DFT results

Calculations on a H interstitial defect paired with an O vacancy defect (H_i–Vac_O) in cuprite (Cu2O) with DFT-HSE06 (remark: the atom fills the vacancy) yield an association energy (Vac_O^{×} + H_i^{•} -> (Vac_O–H_i)^{•}, energy released on pairing) of 1.00 eV.
With r2SCAN with HSE06 band edges, we obtain for O-site Cl (ClO) in orthorhombic CaSnO3 (4c site (0.46, 0.25, 0.6)) (remark: further charges may be stable) a (+1/0) thermodynamic transition level above the valence band edge of 4.16 eV and a (+1/0) thermodynamic transition level below the conduction band edge of 0.02 eV.
With r2SCAN+rVV10, we obtain for Ba2SeBr2 (R-3m) an exfoliation energy of 9.5 meV Å⁻², an energy cost per atom of exfoliating a layer of 38 meV per atom, an exfoliation energy from a more stable stacking of 13.4 meV Å⁻² and an IE (monolayer) of 6.90 eV.
With r2SCAN+rVV10, we obtain for the (001) surface of Ba14Cu2In4N7 (P2/m) (ending in 2 In over In) a workfunction of 3.03 eV.
Calculations on a neutral Te vacancy defect (VTe) in ordered Hg0.75Cd0.25Te (P-43m, No. 215) (μ_Te at the Te-rich limit) with r2SCAN+rVV10 (remark: ends as Hg on Te's site beside a vacancy of Hg) yield a defect formation energy without geometry optimisation of 3.23 eV.
With r2SCAN with HSE06 band edges, we obtain for Be-site vanadium in B3 BeSe a ZPL position for electron capture by a center of charge +1 of 1.80 eV, a reorganization energy for electron capture by the q = +1 defect of 0.33 eV, an average phonon energy for electron capture in charge state +1 of 47 meV, a lower limit of the Huang-Rhys parameter for electron capture at q = +1 of 7.1, a classical activation energy for non-radiative electron capture by a centre of charge +1 of 1.63 eV and a free-to-bound emission peak (radiative electron capture, initial q = +1) of 1.47 eV.
With DFT-HSE06, we obtain for a H interstitial defect paired with Si-site B (H_i–B_Si) in zinc-blende Si0.5Ge0.5 (chemically ordered alloy) (remark: B_Si–H_i(0) can rearrange into a lower defect; B_Si–H_i(-2) can rearrange into a lower defect; at or just beyond a band edge in HSE06) a (0/-2) thermodynamic transition level above the valence band edge of 1.09 eV and a (0/-2) thermodynamic transition level below the conduction band edge of 0.00 eV.
With DFT-HSE06, we obtain for Mg-site Ti paired with Mg-site Al (TiMg–AlMg) in MgO an association energy (Fermi level at the valence band maximum, energy released on pairing) of -0.82 eV, an association energy (Fermi level in the middle of the gap, energy released on pairing) of -0.39 eV, an association energy (Fermi level at the conduction band minimum, energy released on pairing) of 0.15 eV and an association energy (neutral defects, energy released on pairing) of 0.15 eV.
Calculations on a (100)-oriented surface of MnCo5Al6 (Cmmm, No. 65) (top layer MnCo5Al6, then MnCo5Al6) with DFT-r2SCAN yield a Δz of surface Mn (positive away from the slab center) of 0.35 Å.
Calculations on a (310)-oriented surface of Ca2Ni3O8 (C2/m, No. 12) (top layer O, then O and Ni) with r2SCAN+U yield an energy of filled surface states above the top of the valence band of 0.85 eV and a mean of the two principal surface stresses (tension positive) of -0.1 N/m.
With r2SCAN+rVV10, we obtain for ScPSe3S (P-1, No. 2) a formation energy per atom of -0.92 eV/atom.
Calculations on a (100)-oriented surface of CoPd3 (P4/mmm, No. 123) (top layer a half-occupied layer of CoPd, then 2 Pd) with DFT-r2SCAN yield a local moment on the cobalt atoms nearest the surface of 2.25 μ_B and a local moment on the palladium atoms nearest the surface of 0.18 μ_B.